In$_{4}$GaAlN$_{3}$As$_{3}$ (Cm, no. 8), P = 5 GPa; DFT-PBEsol; volume 18.3 Å³/atom
La$_{2}$Pd$_{4}$Pt$_{2}$Al (C2/m, no. 12), +2.4% uniaxial strain parallel to [001]; DFT (r2SCAN); volume 19.2 Å³/atom
HfV2WO10 (P4); DFT-PBEsol; volume 13.5 Å³/atom
Ti$_{3}$Pt$_{3}$Ge$_{2}$Si (Imm2, no. 44), (001) in-plane biaxial strain of -0.8%; DFT-PBEsol; volume 16.9 Å³/atom
WSi (P2$_{1}$3, no. 198); revTPSS; volume 14.3 Å³/atom
Sc$_{4}$CoCu$_{3}$ (P4/mmm, no. 123); DFT (LDA); volume 15.4 Å³/atom
IrNbO6Pb2 (Fm-3m); BLYP; volume 13.8 Å³/atom
ThRhAs (P-43m, no. 215); DFT (r2SCAN); volume 22.6 Å³/atom
La$_{2}$PbZrO$_{6}$ (R3, no. 146); DFT (r2SCAN); volume 16.3 Å³/atom
In$_{5}$BP$_{6}$ (C2/m, no. 12); DFT-PBEsol; volume 19.2 Å³/atom
B$_{2}$SbAs (P3m1, no. 156); hybrid DFT (HSE06); volume 15.7 Å³/atom
Hf$_{4}$CrAlN$_{2}$ (P-6m2, no. 187); r²SCAN-L (remark: doubtful); volume 15.1 Å³/atom